Computed values

Ti4RuIrSi4 (C2/m) by DFT (PBEsol) -> formation energy from the elements -0.83 eV per atom